Computed values

Within PBE0-D3(BJ)//ωB97X-D3(BJ), the gas-phase dissociation GeCl2(NMe2) → GeCl(NMe2) + Cl (remark: not checked against measurements) is found to have a ΔE_diss(0 K) of 2.10 eV. the reaction ZrCl2(OH)2(g) → ZrCl2(OH)(g) + OH(g) was studied in ωB97M-V//ωB97X-D3(BJ) (remark: not checked against measurements), where its ΔE_diss(0 K) equals 5.37 eV. Within B2GP-PLYP-D3(BJ)//ωB97X-D3(BJ), the reaction Te(OH)2(g) → Te(OH)(g) + OH(g) (remark: not checked against measurements) is found to have a ΔE_diss(0 K) of 2.81 eV. the gas-phase dissociation GaH2(SMe) → GaH2 + SMe was studied in PBE0-D3(BJ)//ωB97X-D3(BJ) (remark: not checked against measurements), where its ΔE_diss(0 K) equals 3.48 eV. Within B2GP-PLYP-D3(BJ)//ωB97X-D3(BJ), the gas-phase dissociation HNCO → CO + NH (parent molecule: isocyanic acid) (remark: not checked against measurements) is found to have a ΔE_diss(0 K) of 3.80 eV. Within r²SCAN-D4//ωB97X-D3(BJ), the reaction CH2FCHF(g) → CH2FCH(g) + F(g) (parent molecule: 1,2-difluoroethyl radical) (remark: not checked against measurements; a ground state's spin is unsure) is found to have a ΔE_diss(0 K) of 5.15 eV. Within r²SCAN-D4//ωB97X-D3(BJ), the reaction ZnCl(OCH2CF3)(g) → ZnCl(g) + OCH2CF3(g) (remark: not checked against measurements) is found to have a ΔE_diss(0 K) of 3.55 eV. the loss of one Mg atom from Mg(O2CH) to give O2CH in the gas phase was studied in CCSD(T)//ωB97X-D3(BJ) (remark: not checked against measurements), where its ΔE_diss(0 K) equals 3.84 eV. Within r²SCAN-D4//ωB97X-D3(BJ), the reaction SOF4(g) → SF4(g) + O(g) (remark: not checked against measurements) is found to have a ΔE_diss(0 K) of 3.80 eV. Within r²SCAN-D4//ωB97X-D3(BJ), the gas-phase dissociation Pd(hfac) → Pd + hfac (hfac: hexafluoroacetylacetonato) (remark: not checked against measurements) is found to have a ΔE_diss(0 K) of 3.40 eV. the gas-phase dissociation SiEt → Si + C2H5 was studied in ωB97M-V//ωB97X-D3(BJ) (remark: not checked against measurements), where its ΔE_diss(0 K) equals 2.83 eV. Within r²SCAN-D4//ωB97X-D3(BJ), the gas-phase dissociation Ni(OMe)2 → Ni(OMe) + OCH3 (remark: not checked against measurements) is found to have a ΔE_diss(0 K) of 3.79 eV. the gas-phase dissociation Mo(PhEt)(CO)3 → Mo(CO)3 + PhEt (PhEt: ethylbenzene) was studied in B2GP-PLYP-D3(BJ)//ωB97X-D3(BJ) (remark: not checked against measurements), where its ΔE_diss(0 K) equals 3.03 eV. the gas-phase dissociation Zr(SiH3)(OMe)3 → Zr(OMe)3 + SiH3 was studied in ωB97M-V//ωB97X-D3(BJ) (remark: not checked against measurements), where its ΔE_diss(0 K) equals 2.68 eV. the reaction ReO3H(g) → ReO3(g) + H(g) was studied in PBE0-D3(BJ)//ωB97X-D3(BJ) (remark: not checked against measurements), where its ΔE_diss(0 K) equals 3.38 eV. Within B2GP-PLYP-D3(BJ)//ωB97X-D3(BJ), the gas-phase dissociation PH2(OiPr) → PH2 + OiPr (remark: not checked against measurements) is found to have a ΔE_diss(0 K) of 3.39 eV. the gas-phase dissociation GaH3(PH3) → GaH2(PH3) + H was studied in B2GP-PLYP-D3(BJ)//ωB97X-D3(BJ) (remark: not checked against measurements), where its ΔE_diss(0 K) equals 3.37 eV. Within CCSD(T)//ωB97X-D3(BJ), the gas-phase dissociation SnH3(OMe) → SnH2(OMe) + H (remark: not checked against measurements) is found to have a ΔE_diss(0 K) of 3.17 eV. Within B2GP-PLYP-D3(BJ)//ωB97X-D3(BJ), the gas-phase dissociation SnMe(NH2)3 → SnMe(NH2)2 + NH2 (remark: not checked against measurements) is found to have a ΔE_diss(0 K) of 3.13 eV. the reaction WBr3(g) → WBr2(g) + Br(g) was studied in r²SCAN-D4//ωB97X-D3(BJ) (remark: not checked against measurements), where its ΔE_diss(0 K) equals 3.89 eV. the gas-phase dissociation Cu(acac)2 → Cu(acac) + acac (acac: acetylacetonato) was studied in B2GP-PLYP-D3(BJ)//ωB97X-D3(BJ) (remark: not checked against measurements), where its ΔE_diss(0 K) equals 2.63 eV. the reaction ZrO(OH)2(g) → ZrO(OH)(g) + OH(g) was studied in B2GP-PLYP-D3(BJ)//ωB97X-D3(BJ) (remark: not checked against measurements), where its ΔE_diss(0 K) equals 5.22 eV. Within PBE0-D3(BJ)//ωB97X-D3(BJ), the gas-phase dissociation SnH2(C2H4) → SnH(C2H4) + H (remark: not checked against measurements) is found to have a ΔE_diss(0 K) of 2.46 eV. Within CCSD(T)//ωB97X-D3(BJ), the gas-phase dissociation SiMe3(vinyl) → SiMe3 + C2H3 (remark: not checked against measurements) is found to have a ΔE_diss(0 K) of 4.30 eV.